HfZrNi₂GaSb [Fdd2] by SevenNet-l3i5 (machine-learned potential) -> B_0 130 GPa
Tl₅Cl₃Br₂ [C2/m] by PBEsol -> B_0 19 GPa
PdTl2Br4Cl2 [I4/mmm] by PET-MAD-S 1.6 (machine-learned potential) -> B_0 18 GPa
MgCdZn₄O₆ [C2/m] by MACE-MPA-0 (machine-learned potential) -> B_0 149 GPa
Ca₃Pd₂Ag₇ [R-3m] by PBEsol -> B_0 83 GPa
K₃LaBr₆ [R-3] by PBEsol -> B_0 13 GPa
CrMn2Pt [P4/mmm] by PBEsol (remark: doubtful) -> B_0 179 GPa
Sr4BiTe2Br [I4/mmm] by PBEsol -> B_0 31 GPa
ZrMn₆AlIn₅ [P-6m2] by PET-OMat-S (machine-learned potential) -> B_0 70 GPa
Au2Sn3 [P63/mmc] by PET-MAD-S 1.6 (machine-learned potential) -> B_0 79 GPa
SrCaPd₆Ga [Cm] by PET-OMAD-S (machine-learned potential) -> B_0 106 GPa
TiRu₃Al₂ [P-3m1] by PBEsol -> B_0 226 GPa
Hf₂Co₆B [Fm-3m] by PBEsol -> B_0 218 GPa
SrRu₂O₆ [P6₃/mcm] by PBEsol -> B_0 101 GPa
SrMgO₂ [P3₁21] by HSEsol -> B_0 99 GPa
Fe3Co2Ni5 [P3m1] by SevenNet-l3i5 (machine-learned potential) -> B_0 223 GPa
NiPd3Au2Zn2 [Fmmm] by r2SCAN -> B_0 164 GPa
La₃GeS₂ [Immm] by MACE-MPA-0 (machine-learned potential) -> B_0 67 GPa
AuCu4Ag2In2 [C2/m] by PET-OMat-S (machine-learned potential) -> B_0 98 GPa
Ta2IrAl3 [P63/mmc] by PBEsol -> B_0 199 GPa
PdAu₂Ag₅ [Pbam] by PBEsol -> B_0 142 GPa
AlSiO₃ [P-31m] by MACE-MPA-0 (machine-learned potential) -> B_0 131 GPa
Al₂InGaP₃Sb [Amm2] by GFN1-xTB (tight binding) -> B_0 72 GPa
BaSrAg8Zn2 [P-6m2] by HSE06 -> B_0 56 GPa